Calculated properties

Crystal & Space group & Theory & Result \\
\hline
Zr3PSe3 & P21/m & r2SCAN & Zr 4d orbital occupancy per atom 3.0; P 3p orbital occupancy per atom 3.7; centroid of the occupied P 3p PDOS (EF = 0) -4.52 eV; Se 4p orbital occupancy per atom 4.5; centroid of the occupied Se 4p PDOS (EF = 0) -3.74 eV \\
TlCaBrCl2 & Cmcm & r²SCAN+rVV10 & Tl 6s orbital occupancy per atom 1.9; centroid of the occupied Tl 6s PDOS (E_VBM = 0) -2.99 eV; Tl 6p orbital occupancy per atom 0.8; Br 4p orbital occupancy per atom 5.6; centroid of the occupied Br 4p PDOS (E_VBM = 0) -1.39 eV; Cl 3p orbital occupancy per atom 5.7 \\
Sr3Ce2ZrAs6 & C2/m & r²SCAN+rVV10 & As 4p orbital occupancy per atom 4.1; centroid of the occupied As 4p PDOS (E_VBM = 0) -1.54 eV \\
V2Ir2GeSi & Pm & r2SCAN & V 3d orbital occupancy per atom 3.8; centroid of the occupied V 3d PDOS (E_VBM = 0) -1.75 eV; Ir 5d orbital occupancy per atom 8.0; centroid of the occupied Ir 5d PDOS (E_VBM = 0) -3.49 eV; Ge 4s orbital occupancy per atom 1.4; centroid of the occupied Ge 4s PDOS (E_VBM = 0) -9.06 eV \\
InAsS4 & I-4 & r²SCAN+rVV10 & In 5s orbital occupancy per atom 1.0; centroid of the occupied In 5s PDOS (E_VBM = 0) -6.10 eV; In 5p orbital occupancy per atom 1.5; As 4s orbital occupancy per atom 1.4; centroid of the occupied As 4s PDOS (E_VBM = 0) -12.74 eV; As 4p orbital occupancy per atom 2.7 \\
La4Au5Zn3 & Pm & r2SCAN & Zn 3d orbital occupancy per atom 9.9; centroid of the occupied Zn 3d PDOS (EF = 0) -7.39 eV \\
C14H15BrN2O2 & C2 & r²SCAN+rVV10 & C 2p orbital occupancy per atom 2.7; centroid of the occupied C 2p PDOS (E_VBM = 0) -4.94 eV; H 1s orbital occupancy per atom 0.7; centroid of the occupied H 1s PDOS (E_VBM = 0) -5.29 eV; O 2p orbital occupancy per atom 4.6; centroid of the occupied O 2p PDOS (E_VBM = 0) -3.24 eV \\
ordered K1.5Li0.5PbSn & Cmcm & r2SCAN & Sn 5s orbital occupancy per atom 1.6; centroid of the occupied Sn 5s PDOS (E_VBM = 0) -6.34 eV; Sn 5p orbital occupancy per atom 3.0; centroid of the occupied Sn 5p PDOS (E_VBM = 0) -1.57 eV \\
Ba2YFeO5 & Cmc21 & r²SCAN+U & Ba 5p orbital occupancy per atom 5.9; centroid of the occupied Ba 5p PDOS (E_VBM = 0) -10.52 eV; Y 4d orbital occupancy per atom 1.3; centroid of the occupied Y 4d PDOS (E_VBM = 0) -1.78 eV; Fe 3d orbital occupancy per atom 5.8; centroid of the occupied Fe 3d PDOS (E_VBM = 0) -4.86 eV \\
Ca2AgAu4Ga3 & P-4m2 & r2SCAN & Ag 4d orbital occupancy per atom 9.8; centroid of the occupied Ag 4d PDOS (EF = 0) -4.83 eV; Au 5d orbital occupancy per atom 9.6; centroid of the occupied Au 5d PDOS (EF = 0) -5.05 eV; Ga 4s orbital occupancy per atom 1.5; centroid of the occupied Ga 4s PDOS (EF = 0) -6.49 eV \\
C16H24Cl6N2Pt & P-1 & r²SCAN+rVV10 & N 2p orbital occupancy per atom 3.5; centroid of the occupied N 2p PDOS (E_VBM = 0) -6.47 eV; H 1s orbital occupancy per atom 0.6; centroid of the occupied H 1s PDOS (E_VBM = 0) -4.75 eV; Pt 5d orbital occupancy per atom 8.0; centroid of the occupied Pt 5d PDOS (E_VBM = 0) -3.15 eV \\
Hf2FeAl3 & P63/mmc & r2SCAN & Hf 5d orbital occupancy per atom 3.1; centroid of the occupied Hf 5d PDOS (EF = 0) -1.87 eV; Fe 3d orbital occupancy per atom 6.8; centroid of the occupied Fe 3d PDOS (EF = 0) -2.36 eV; Al 3p orbital occupancy per atom 2.4; centroid of the occupied Al 3p PDOS (EF = 0) -3.44 eV \\
HfZrFeCu & F-43m & r2SCAN & Cu 3d orbital occupancy per atom 9.6; centroid of the occupied Cu 3d PDOS (EF = 0) -3.53 eV \\
GaAlS3 & Pnma & r2SCAN & Ga 4s orbital occupancy per atom 0.9; centroid of the occupied Ga 4s PDOS (E_VBM = 0) -7.14 eV; Ga 4p orbital occupancy per atom 1.7; Al 3p orbital occupancy per atom 1.7; S 3p orbital occupancy per atom 4.6; centroid of the occupied S 3p PDOS (E_VBM = 0) -2.24 eV \\
magnesium telluride & I4/m & r²SCAN+rVV10 & Te 5s orbital occupancy per atom 1.9; centroid of the occupied Te 5s PDOS (E_VBM = 0) -9.94 eV; Te 5p orbital occupancy per atom 5.4; centroid of the occupied Te 5p PDOS (E_VBM = 0) -1.40 eV \\
CsZn2InCl6 & C2/c & r²SCAN+rVV10 & In 5p orbital occupancy per atom 0.9; Cl 3p orbital occupancy per atom 5.6; centroid of the occupied Cl 3p PDOS (E_VBM = 0) -3.00 eV \\
Cs3Ag3As2 & R-3m & r²SCAN+rVV10 & Cs 5p orbital occupancy per atom 6.0; centroid of the occupied Cs 5p PDOS (E_VBM = 0) -9.13 eV; Ag 4d orbital occupancy per atom 9.9; centroid of the occupied Ag 4d PDOS (E_VBM = 0) -3.78 eV; As 4s orbital occupancy per atom 1.8; centroid of the occupied As 4s PDOS (E_VBM = 0) -9.67 eV \\
La12Co5Ir & C2/m & r²SCAN+rVV10 & La 5d orbital occupancy per atom 2.2; centroid of the occupied La 5d PDOS (EF = 0) -1.68 eV; La 4f orbital occupancy per atom 0.2; centroid of the occupied La 4f PDOS (EF = 0) -1.51 eV; Co 3d orbital occupancy per atom 8.0; centroid of the occupied Co 3d PDOS (EF = 0) -1.62 eV \\
CrTaNbO6 & P42nm & r²SCAN+U & O 2p orbital occupancy per atom 4.9; centroid of the occupied O 2p PDOS (E_VBM = 0) -5.65 eV \\
C14H15N5O6 & Pc & r²SCAN+rVV10 & C 2p orbital occupancy per atom 2.6; centroid of the occupied C 2p PDOS (E_VBM = 0) -5.22 eV; H 1s orbital occupancy per atom 0.6; centroid of the occupied H 1s PDOS (E_VBM = 0) -5.97 eV; O 2p orbital occupancy per atom 4.6; centroid of the occupied O 2p PDOS (E_VBM = 0) -3.94 eV \\
Fe8GaGe2 & Immm & r2SCAN & Fe 3d orbital occupancy per atom 6.8; centroid of the occupied Fe 3d PDOS (EF = 0) -2.78 eV; Ga 4s orbital occupancy per atom 1.3; centroid of the occupied Ga 4s PDOS (EF = 0) -7.84 eV; Ga 4p orbital occupancy per atom 2.8; centroid of the occupied Ga 4p PDOS (EF = 0) -3.94 eV \\
La3AgSn3 & C2/m & r2SCAN & La 5d orbital occupancy per atom 2.1; centroid of the occupied La 5d PDOS (EF = 0) -1.77 eV; La 4f orbital occupancy per atom 0.1; centroid of the occupied La 4f PDOS (EF = 0) -1.43 eV; Ag 4d orbital occupancy per atom 9.7; centroid of the occupied Ag 4d PDOS (EF = 0) -5.18 eV \\
Sr2ScPaS6 & P21/c & r²SCAN+rVV10 & Sc 3d orbital occupancy per atom 1.6; Pa 6d orbital occupancy per atom 2.9; Pa 5f orbital occupancy per atom 1.7; centroid of the occupied Pa 5f PDOS (E_VBM = 0) -0.97 eV; S 3p orbital occupancy per atom 4.8; centroid of the occupied S 3p PDOS (E_VBM = 0) -1.47 eV \\
Rh2Bi3 & R-3c & r2SCAN & Rh 4d orbital occupancy per atom 8.5; centroid of the occupied Rh 4d PDOS (EF = 0) -2.54 eV; Bi 6s orbital occupancy per atom 1.8; centroid of the occupied Bi 6s PDOS (EF = 0) -11.19 eV; Bi 6p orbital occupancy per atom 3.1; centroid of the occupied Bi 6p PDOS (EF = 0) -3.12 eV \\
C8H24N4O20P4 & P-1 & r²SCAN+rVV10 & C 2p orbital occupancy per atom 2.3; centroid of the occupied C 2p PDOS (E_VBM = 0) -5.13 eV; H 1s orbital occupancy per atom 0.5; centroid of the occupied H 1s PDOS (E_VBM = 0) -6.00 eV; P 3p orbital occupancy per atom 1.2; centroid of the occupied P 3p PDOS (E_VBM = 0) -5.67 eV \\
C2H12F6N2O6P2U2 & P-1 & r²SCAN+rVV10 & U 5f orbital occupancy per atom 2.6; centroid of the occupied U 5f PDOS (E_VBM = 0) -1.19 eV; C 2p orbital occupancy per atom 2.8; centroid of the occupied C 2p PDOS (E_VBM = 0) -6.81 eV; P 3p orbital occupancy per atom 1.4; centroid of the occupied P 3p PDOS (E_VBM = 0) -7.40 eV \\
TbIr3B2 & P6/mmm & r2SCAN & Tb 5d orbital occupancy per atom 2.1; centroid of the occupied Tb 5d PDOS (EF = 0) -3.35 eV; Ir 5d orbital occupancy per atom 7.8; centroid of the occupied Ir 5d PDOS (EF = 0) -3.74 eV; B 2p orbital occupancy per atom 2.5; centroid of the occupied B 2p PDOS (EF = 0) -5.08 eV \\
NbRh6Sn & P4/mmm & r2SCAN & Nb 4d orbital occupancy per atom 4.0; centroid of the occupied Nb 4d PDOS (EF = 0) -3.15 eV; Rh 4d orbital occupancy per atom 8.2; centroid of the occupied Rh 4d PDOS (EF = 0) -2.75 eV; Sn 5s orbital occupancy per atom 1.4; centroid of the occupied Sn 5s PDOS (EF = 0) -8.07 eV \\
La2Mg6Ge3 & P-62m & r2SCAN & La 5d orbital occupancy per atom 2.4; centroid of the occupied La 5d PDOS (EF = 0) -2.04 eV; La 4f orbital occupancy per atom 0.2; centroid of the occupied La 4f PDOS (EF = 0) -1.41 eV; Ge 4s orbital occupancy per atom 1.6; centroid of the occupied Ge 4s PDOS (EF = 0) -8.64 eV \\
NbPd6Al & P4/mmm & r2SCAN & Nb 4d orbital occupancy per atom 3.9; centroid of the occupied Nb 4d PDOS (EF = 0) -3.61 eV; Pd 4d orbital occupancy per atom 9.3; centroid of the occupied Pd 4d PDOS (EF = 0) -3.54 eV; Al 3p orbital occupancy per atom 2.0; centroid of the occupied Al 3p PDOS (EF = 0) -4.26 eV \\
Sc3Au2Al & P4/mmm & r2SCAN & Sc 3d orbital occupancy per atom 1.9; centroid of the occupied Sc 3d PDOS (EF = 0) -2.23 eV; Au 5d orbital occupancy per atom 9.6; centroid of the occupied Au 5d PDOS (EF = 0) -5.23 eV; Al 3p orbital occupancy per atom 2.6; centroid of the occupied Al 3p PDOS (EF = 0) -2.55 eV \\
YPd9Bi2 & P4/mmm & r2SCAN & Y 4d orbital occupancy per atom 1.9; centroid of the occupied Y 4d PDOS (EF = 0) -3.08 eV; Pd 4d orbital occupancy per atom 9.3; centroid of the occupied Pd 4d PDOS (EF = 0) -2.91 eV; Bi 6s orbital occupancy per atom 1.7; centroid of the occupied Bi 6s PDOS (EF = 0) -11.52 eV \\